Simulation summary

Crystal, Space group, Case, observed, Functional, Remark, Result
Ag6In2SnSb, "P-6m2, #187", -, -, SevenNet-0 (machine-learned potential), -, K_0 65 GPa
C8H24N6NiO4, "P-1, #2", -, -, HSE06+SOC, -, net magnetic moment μ 0.05 μ_B/atom
In3As2Sb, "P-3m1, #164", -, -, PET-OMat-S (machine-learned potential), -, K_0 52 GPa
LiBr, Pm-3m, -, "LiBr (rock salt, Fm-3m): band gap 7.6 eV (mostly low-temperature values)", PBEsol0, -, "computed direct gap E_g,dir 5.607 eV"
NbWAl10, "P312, #149", -, -, r2SCAN, -, density ρ 4.867 g/cm^3; average nearest-neighbor distance ⟨d_NN⟩ 2.755 Å; cell parameter a 4.911 Å; cell length c 8.928 Å; mean Nb-site bond distance (CN = 12) 2.813 Å
TeAsI, "P2_1/m, #11", "under biaxial strain of +2.4% in the (100) plane, other dimensions fixed", -, HLE16, doubtful, average electron effective mass 0.51 mₑ
CaMn2Sn2, I4/mmm, -, -, r2SCAN-L, not the ground state, density of states within about 0.2 eV of the Fermi energy 0.688 states/eV per atom; near-E_F spin polarization -17.16 %; maximum site-projected spin moment 2.889 μB
Sc3S4, "C2/m, #12", "under biaxial strain of -2.25% in the (010) plane, other dimensions fixed", -, r2SCAN, -, density of states within about 0.2 eV of the Fermi energy 0.279 states/eV per atom; E(ε) − E(0) 12.19 meV per atom; avg. in-plane stress (+ = tension) -4.309 GPa
Sc2Nb2O7, "Fd-3m, #227", -, -, MACE-MPA-0 (machine-learned potential), -, longitudinal wave velocity of the polycrystalline aggregate 7.427 km s⁻¹; isotropic aggregate V_S 3.617 km s⁻¹; Debye characteristic temperature from elastic data 536.1 K
SnPbSSe, "Pm, #6", -, -, rev-vdW-DF2, -, V/N 26.9 Å³/atom
GdRh5Ga, "R-3, #148", -, -, PBE+U, -, cell parameter a 5.141 Å; cell length c 30.60 Å
Sr2PI, "R-3m, #166", -, -, HSE06, -, formation energy -1.62 eV/atom